Simulation summary

A surface Si atom (bonded to Si and 2 Ge, and to C of the adsorbate; 2.0 Å below the adsorbate-free surface's top heavy atom) beside reacted AlMe3 (split into C2H6AlCl (with Cl from the slab, on Cl) and CH3 (on Si)) on Cl-terminated Si$_{0.5}$Ge$_{0.5}$(100)-(2×1) (one Cl per dimer atom) (θ = 0.82 nm⁻²) was studied in PBEsol ΔSCF on r2SCAN+rVV10 geometries (remark: its lab check passed, but had no case like this; one random arrangement of the alloy; other products may be lower), where its BE(Si 2p3/2) relative to E$_{vac}$ of the surface prior to adsorption (single-line experimental calibration) equals 105.43 eV and its ΔBE(Si 2p3/2) vs. the substrate peak equals 0.07 eV. the reaction Si2H6* → 2 SiH3* on Rh(211) precovered with 1.7 hfac per nm² (1.78 nm² cell, hfac: hexafluoroacetylacetonate) was studied in harmonic transition-state theory on rev-vdW-DF2 (remark: this method missed its lab check on clean surfaces' barriers; an adsorbed state may be short-lived; the layer has a lower arrangement that the search missed; the layer rearranges into a higher form than its reference, and a lower one may exist; the search may have missed a lower arrangement of the layer; the path may rise further; only an estimate, as no saddle converged), where its log10 of the reverse rate constant in s⁻¹ at 300 °C, per site at unit coverages equals -29.8. Ar$_{\mathrm{i}}$ in TiAl (titanium monoaluminide) (space group P4/mmm) (most favorable site, Ar coordination: 1 Al + 4 Ti, host Al off-lattice) was studied in r2SCAN meta-GGA (remark: run without spin, though r2SCAN would give the crystal moments), where its lowest of the three local vibrational mode energies of Ar (host atoms fixed) equals 32 meV, its second-lowest of the three local vibrational mode energies of Ar (host atoms fixed) equals 32 meV and its highest Ar vibrational frequency ħω in the rigid-lattice approximation equals 41 meV. Within r2SCAN on HSE06 geometries, C$_{\mathrm{O}}$–Ga$_{\mathrm{Al}}$ in alpha-aluminum(III) oxide (space group R$\bar{3}$c) (q = 0, S = 1, approximate C1 symmetry) (remark: such values missed their lab check; not corrected for spin contamination) is found to have a D$_{SS}$ of 21835 MHz and a spin-spin ZFS parameter abs(E$_{SS}$) of 184 MHz. Within HSE06 on r2SCAN geometries, an O atom (neighbours Zn at 1.88 Å (which has 3 O), Zn at 1.95 Å (4 O), In at 2.10 Å (3 O); 4.09 Å from the defect) at an O vacancy holding one H (charge 0; as H on metal; the missing O was bonded to 2 In and 1 Zn; nearest metals In at 2.1 Å, Zn at 2.2 Å, In at 2.4 Å, Ga at 3.1 Å and Ga at 3.8 Å) in InGaZnO$_4$ in a low-density amorphous state at 4.75 g/cm³ (remark: not checked against measurements; a learned potential made the glass; it may ionize in a larger cell; this form is never the stable one in HSE06) is found to have an isotropic hyperfine interaction constant of the ¹⁷O nucleus of -98.0 MHz, a principal value of A(¹⁷O) with the smallest magnitude of -83.0 MHz, a ¹⁷O hyperfine principal value (intermediate in magnitude) of -84.0 MHz and a ¹⁷O hyperfine principal value (largest in magnitude) of -127 MHz. An O atom (bonded to 3 Al at 1.81 to 1.98 Å; 4.8 Å from the defect's centre; 1.0 Å into the amorphous Al2O3 from the interface) at an O vacancy (charge 0; 2.0 Å into the amorphous Al2O3 from the interface) in a stack of a-Al$_2$O$_3$ on a-InGaZnO$_4$ was studied in HSE06 ΔSCF (remark: atoms' shifts narrowly missed their lab check; one small model of the interface; includes a wider rearrangement of the stack), where its O 1s XPS peak shift toward higher binding energy from the average position inside the amorphous Al$_2$O$_3$ before the defect is introduced equals 0.61 eV. Within r2SCAN meta-GGA, a Ga atom (with a share of the trapped electrons; neighbours O at 1.92 and 2.04 Å; nearest metal Zn at 2.68 Å; 2.22 Å from the defect) at an O vacancy holding one H (charge -1; as H on metal; the missing O was bonded to 1 In, 2 Ga and 1 Zn; nearest metals Zn at 2.1 Å, In at 2.2 Å, Ga at 2.2 Å, Ga at 2.8 Å and Zn at 3.1 Å) in a-InGaZnO (In:Ga:Zn = 1:4:1) (remark: such values missed their lab check; a learned potential made the glass; it may ionize in a larger cell; metals trap two of the electrons, and in HSE06 such forms are almost never as stable as charge +1; the sign means little, as η is near 1) is found to have a ⁷¹Ga C_Q of 33.3 MHz and an EFG tensor asymmetry of 0.92. Vacancy-mediated migration of Ir in TiSi$_2$ (titanium disilicide) (space group Fddd) (initial configuration Ir on Si site plus V(Si), ground-state pair has Ir shifted to the Ti site, cell axes ordered a < b < c) was studied in r2SCAN meta-GGA (remark: this method missed its lab check), where its activation energy of diffusion at a fixed vacancy concentration equals 0.03 eV.